Ga vacancy (V_Ga) near the heterojunction of pseudomorphic Al$_{0.5}$Ga$_{0.5}$N with GaN(0001) (GaN side of interface 1, the Ga-face (0001) of GaN facing Al$_{0.5}$Ga$_{0.5}$N, 6.2 Å in, 4 N neighbours) was studied in HISS (remark: one site in one model; a metastable level in HSE06; the defect moves or rebonds away from this site; the same calculation in HSE06 missed its lab check), where its ε(+3/+2) − E$_{VBM}$, GaN equals 1.38 eV.

Within r2SCAN-D4//ωB97X-D3(BJ), the gas-phase protolysis NbH3Cp2 + CH3OH → NbH2(CH3O)Cp2 + H2 (remark: the same calculation in ωB97M-V missed its lab check on activation energies) is found to have a 298 K activation enthalpy for the singlet channel measured from the separated-reactant asymptote of 125.5 kJ mol⁻¹.